{"compound": "amorphous SiO2 surface with an OH density of 4.1 nm⁻²", "system": "3-hexyne adsorbed, supercell area of 1.45 nm²", "method": "transition-state theory on HSE06-D3(BJ)//r2SCAN+rVV10", "remark": "not checked against measurements; one patch of a glass that a learned potential made; the slab has a lower form", "Arrhenius activation energy of molecular desorption at 250 °C [eV]": 0.81, "log10 of the molecular desorption rate constant in s⁻¹ at 150 °C": 6.7, "log10 of the molecular desorption rate constant in s⁻¹ at 250 °C": 8.6, "log10 of the molecular desorption rate constant in s⁻¹ at 350 °C": 9.8, "log10 of the molecular desorption rate constant in s⁻¹ at 450 °C": 10.7}